DFT results

According to HSE, a near-interface Si dangling bond (Ge, O and Si back bonds) with extra F in HfO2/SiO2/Si0.75Ge0.25(001) (Si0.75Ge0.25 strained to Si) (0.6 Å into the Si0.75Ge0.25 from interface 1, its upper (001) face against SiO2) (remark: one site in one model; the site was built around H, so may be tight; a lower structure may be missing; not checked against measurements) has a binding energy (positive if bound) relative to interstitial F 6.5 Å into the Si0.75Ge0.25 (Fermi level at the VBM of Si0.75Ge0.25) of 2.63 eV, a binding energy (positive if bound) relative to interstitial F 6.5 Å into the Si0.75Ge0.25 (Fermi level at mid-gap of Si0.75Ge0.25) of 3.36 eV and a binding energy (positive if bound) relative to interstitial F 6.5 Å into the Si0.75Ge0.25 (Fermi level at the CBM of Si0.75Ge0.25) of 3.25 eV.